DFT results

[r2SCAN] BeGePAs in I212121, Si substituting for P, 1 in 16: lattice parameter a = 5.282 angstrom, b-axis length = 5.308 angstrom, length of lattice vector c = 10.63 angstrom, mean dopant-site bond length (CN = 4) = 2.302 angstrom, relative change in volume per atom = 0.207 %